Task: estimate the SevenNet-0 (machine-learned potential) result for the neutral v_Sn defect in SnPdLu in #157 (27-atom host supercell, chemical potentials taken from the elemental phases) (remark: doubtful: it relaxed to a cell whose proportions differ from the given one's by over 8%).
Answer: formation enthalpy 1.69 eV

Task: estimate the LDA result for the Ni₅Fe(0 1 0) surface in #65 (t_film = 15.6 Å).
Answer: net magnetization 0.98 Bohr magnetons per atom